First-principles data

compound, space group, system, functional, remark, result
AlRh, "Pm-3m, #221", "Na diffusing by the vacancy mechanism, on Rh's site, paired with a vacancy of Rh", PBEsol on r2SCAN geometries, not checked against measurements; an upper bound; activation energies built on it missed their lab check, "Em (3D) 3.50 eV; highest saddle-point energy for solute jumps, relative to the most stable solute–vacancy pair 1.58 eV"
outward O diffusion at the C49-TiSi2(021) surface with Si termination, -, "axes a < c < b, 1.2 O atoms/nm², from its most stable site up to 2.37 Å deep to that on the surface", rev-vdW-DF2, "not checked against measurements; the real surface would probably be partly covered by its own adatoms; metastable, as a structure with a displaced host atom lies lower; the saddle leads to a state with a displaced host atom", overall energy barrier without zero-point correction 0.46 eV; ΔZPE‡ -0.01 eV; pre-exponential factor at 300 °C 5.9e+12 s⁻¹
the reaction Al(C2H5)(Cp)* → Al(Cp)* + C2H5* on Al/Ru-terminated RuAl(110), -, -, harmonic transition-state theory on optB88-vdW//rev-vdW-DF2, "the same calculation in rev-vdW-DF2 missed its lab check on barriers; an adsorbate's ring lies on the surface, and has nearly left its metal", "log10(kf/s⁻¹) at 200 °C 6.6; log10(kf/s⁻¹) at 300 °C 7.5; log10(kf/s⁻¹) at 400 °C 8.1; log10 of the reverse rate constant in s⁻¹ at 300 °C, per site at unit coverages 11.2"
near-interface Ga_Hf in an a-HfO2/a-InGa3Zn2O8 stack, -, "0.8 Å into the amorphous HfO2 from interface 2, at a site bonded to 6 O", DFT (r2SCAN), one site in one model; involves a charge at which the stack's own anions bond to each other; the same calculation in HSE06 missed its lab check, (+1/-1) charge transition level above the VBM of amorphous InGa3Zn2O8 0.30 eV
sapphire (Al2O3), -, "Tc-for-Al substitution, charge +1, spin 3/2, about C3 symmetry", hybrid DFT (HSE06), -, total net spin on aluminum atoms 0.05 electrons; total net spin on oxygen atoms 0.57 electrons; total net spin on technetium atoms 2.38 electrons
a-In-Zn-O (cation ratio In:Zn = 5:1), -, "O atom (neighbours In at 2.10 Å (which has 5 O), In at 2.17 Å (6 O), In at 2.24 Å (6 O), In at 2.26 Å (6 O)), defect-free, quenched sample 4", LAK ΔSCF on r2SCAN geometries, not checked against measurements; a learned potential made the glass, O 1s BE shift vs. mean O BE of the defect-free film 0.00 eV
Zr-doped wurtzite AlN with Zr on 6.25% of cation sites and charge-compensating vacancies on 2.08% of cation sites, -, "(0001) film at 0% biaxial strain, one quasi-random Al44Zr3N48 cell, lowest unconstrained path found for polarization reversal in 48 formula units", HSE06 on r2SCAN+rVV10 geometries, -, calculated VBM–CBM gap (at the transition state) 3.44 eV
amorphous In-Ga-Zn oxide (In:Ga:Zn = 5:1:6), -, "O atom (of a hydroxyl; neighbours Zn at 1.99 Å (which has 5 O), Zn at 2.05 Å (4 O); H at 0.969 Å; 0.97 Å from the defect) at interstitial H (charge -1; as a hydroxyl; nearest metals Zn at 2.3 Å, Zn at 2.4 Å, Zn at 2.5 Å, In at 2.5 Å and Zn at 2.8 Å)", HSE06 on r2SCAN geometries, "such values missed their lab check; a learned potential made the glass; it may ionize in a larger cell; metals trap two of the electrons, and in HSE06 such forms are almost never as stable as charge +1", ¹⁷O NMR quadrupolar coupling parameter C_Q -6.38 MHz; electric field gradient asymmetry parameter 0.65
monoclinic HfO2, "P21/c, #14", "Y–Nb defect pair (Y_{Hf}–Nb_{Hf}), charge -1, spin 1/2, about C1 symmetry, nucleus: Hf with 7 O at 2.01 to 2.28 Å, 3.4 Å from the atom with the most spin", DD-PBE0 on HSE06 geometries, -, N↑ − N↓ in the atom's Voronoi cell 0.006 electrons
O adsorbed at 0.8 per nm² on H-terminated Ge(111) (one H on each top Ge), -, "reaction 1/2 O2(g) → O(surface), 1.25 nm² cell", r2SCAN+rVV10, this method missed its lab check on metals, "cumulative average reaction energy up to this coverage, starting from zero -2.52 eV"
reaction Cu(acac)2(g) + 4 [AlH(CH3)2]2(g) → CuAl2(s) + 2 Al(acac)(CH3)2(g) + 4 Al(CH3)3(g) + 4 H2(g), -, acac: acetylacetonate, ωB97M-V with measured sublimation enthalpies and rev-vdW-DF2's formation energy of the solid, this method missed its lab check, reaction enthalpy ΔH at T = 298 K -3.16 eV
subsurface interstitial S under the Rh(100) surface, -, "1.7 S atoms/nm², most stable site 2.15 to 4.3 Å deep", RPBE on rescaled rev-vdW-DF2 geometries, the same calculation in rev-vdW-DF2 missed its lab check on pure metals, "absorption energy (S referenced to gas-phase H2S − H2, negative = exothermic) 1.90 eV; relative energy vs. surface S 4.24 eV"